Calculated properties

Task: estimate the r2SCAN+U result for VOF in P21/m.
Answer: magnetic moment per atom 0.7 μB/atom

Task: estimate the r2SCAN+rVV10 result for Cu2GeTe3 in Pm.
Answer: magnetic moment per atom 0.0 μB/atom

Task: estimate the r2SCAN+rVV10 result for CsAuP (cesium gold phosphide) in Cmce.
Answer: magnetic moment per atom 0.0 μB/atom

Task: estimate the r2SCAN+rVV10 result for Cs3NaMo2O8 in P-3m1.
Answer: magnetic moment per atom 0.0 μB/atom

Task: estimate the DFT-r2SCAN result for MgTi3Ta2Mo2C8 in R-3m.
Answer: magnetic moment per atom 0.0 μB/atom

Task: estimate the DFT-r2SCAN result for intermetallic Ba4Au3Sn31 in R3m.
Answer: magnetic moment per atom 0.0 μB/atom

Task: estimate the DFT-r2SCAN result for CaPb2TeO6 in P-3.
Answer: magnetic moment per atom 0.0 μB/atom

Q: What does DFT-r2SCAN give for intermetallic PtBe4Al in P-6m2?
A: The magnetic moment per atom is 0.0 μB/atom.

Task: estimate the DFT-HSE06 result for Y3C2Cl in P-3m1.
Answer: magnetic moment per atom 0.0 μB/atom

Task: estimate the r2SCAN+U result for WO3 (tungsten oxide) in I4_1md.
Answer: magnetic moment per atom 0.0 μB/atom

Q: What does DFT-r2SCAN give for CsAgIn2Te4 (cesium silver indium telluride) in P3_121?
A: The magnetic moment per atom is 0.0 μB/atom.

Q: What does r2SCAN+U give for CsFeF6 in R-3 (remark: the magnetic order is undecided)?
A: The magnetic moment per atom is 0.0 μB/atom.

Q: What does optB86b-vdW give for NdMgSb2 in Pbcm (remark: 4f moments left out)?
A: The magnetic moment per atom is 0.0 μB/atom.

Q: What does r2SCAN+rVV10 give for Cd4SnGe2SiAs8 in P2?
A: The magnetic moment per atom is 0.0 μB/atom.

Task: estimate the r2SCAN+U result for FeAl(BO3)2 in R-3.
Answer: magnetic moment per atom 0.0 μB/atom

Task: estimate the DFT-r2SCAN result for CaZn2Si2 (calcium zinc silicide) in I4/mmm.
Answer: magnetic moment per atom 0.0 μB/atom

Task: estimate the DFT-r2SCAN result for ScTiRuRh in F-43m.
Answer: magnetic moment per atom 0.0 μB/atom

Task: estimate the DFT-r2SCAN result for SrCaAlVO6 in F-43m.
Answer: magnetic moment per atom 0.0 μB/atom

Q: What does r2SCAN+U give for Na2CeNiO4 (sodium cerium nickel oxide) in P4_122 (remark: the magnetic order is undecided)?
A: The magnetic moment per atom is 0.2 μB/atom.

Task: estimate the DFT-r2SCAN result for PbTiWO6 (lead titanium tungsten oxide) in P2_1/c.
Answer: magnetic moment per atom 0.0 μB/atom

Task: estimate the DFT-r2SCAN result for Cs4VSe4 (cesium vanadium selenide) in P-43n (remark: the magnetic order is undecided).
Answer: magnetic moment per atom 0.0 μB/atom

Task: estimate the DFT-r2SCAN result for Hf2NbHgB4 (hafnium niobium mercury boride) in P3m1.
Answer: magnetic moment per atom 0.0 μB/atom

Q: What does DFT-r2SCAN give for BaPb14Ti16SnO48 in Pmm2?
A: The magnetic moment per atom is 0.0 μB/atom.

Q: What does DFT-r2SCAN give for Sc2MgO (scandium magnesium oxide) in R-3m?
A: The magnetic moment per atom is 0.0 μB/atom.